Ga1 N1, substitutional cadmium on the gallium site, direction-averaged, defect charge -1, carrier-phonon scattering not included; PBEsol (partly with r2SCAN force constants) + T-matrix and Boltzmann transport (remark: the same calculation in r2SCAN missed its lab check on dopants that give free carriers; the defect's scattering is probably a little low); threshold defect concentration (lowering the lattice thermal conductivity at 300 K by 10%) 6.6e+18 cm⁻³; threshold defect concentration (lowering the lattice thermal conductivity at 300 K by 50%) 1.1e+20 cm⁻³
gaseous Ni(CO)2(PH3)⁻, doublet, anion of: dicarbonyl(phosphine)nickel; ωB97X-D3(BJ); Hirshfeld charge on the Ni atom -0.30 e; Hirshfeld charge on each carbonyl ligand -0.32 e; Hirshfeld charge on the phosphine ligand -0.07 e; Hirshfeld spin population on the Ni atom 0.15; Hirshfeld spin population on each carbonyl ligand 0.33; Hirshfeld spin population on the phosphine ligand 0.18
initially bare W(110), then modified (added F: 7.1 per nm²), recoil ejection of F from the surface, kick along the outward normal to the F atom, which has 2 F-W bonds to the surface and is outermost, 0.85 nm² cell at 0 K, one trajectory after a recoil of 5.525 eV; r2SCAN molecular dynamics; rise of the F (at 7.43 fs) 0.54 Å; rise of the F (at 16.1 fs) 1.07 Å; rise of the F (at 24.9 fs) 1.51 Å; rise of the F (at 37.89 fs) 2.04 Å; rise of the F (at 53.38 fs) 2.57 Å; rise of the F (at 67.61 fs) 3.02 Å
corundum (Al₂O₃), substitutional gallium on the aluminum site, total magnetic moment 0 μB for q = 0 and 1 μB for q = -1; DD-r2SCAN (remark: one charge is never the lowest (negative U); such values missed their lab check); vertical photoionization energy (electron release from charge -1) 3.28 eV; vertical emission energy if radiative (hole capture at charge -1) 6.87 eV
β-Si₃N₄, substitutional yttrium on the silicon site, net charge -1 e; r²SCAN; displacement of Y from the lattice site 0.18 Å
α-cristobalite SiO₂(101) with a surface Si-H density of 4.9 nm⁻², reaction Si-H* + MoCl5 → Si-Cl* + MoHCl4, supercell area of 1.63 nm²; r2SCAN+rVV10 (remark: this method missed its lab check on barriers); activation barrier (from the adsorbed state) 0.80 eV; transition-state energy (relative to the separated reactants) 0.34 eV
4H-SiC, hydrogen interstitial, total spin moment of 1 μB in the 0 charge state and 0 μB in the -1 charge state, with a metastable structure in the -1 charge state; HSE06 (remark: one charge is never the lowest (negative U); such energies were too low in their lab check); vertical emission energy if radiative (electron capture at charge 0) 1.19 eV; vertical photoionization energy (electron release from charge -1) 2.54 eV; vertical emission energy if radiative (hole capture at charge -1) 0.60 eV; vertical photoionization energy (hole release from charge 0) 1.96 eV
polar orthorhombic (Pca21) HfO2 with Zr on 75% of the cation sites, with the dopants filling adjacent cation planes in turn, normal to the polar phase's a axis, stress-free, Zr24Hf8O64 cell; HSE06 on r2SCAN+rVV10 geometries; calculated band gap (counting any defect levels) 5.61 eV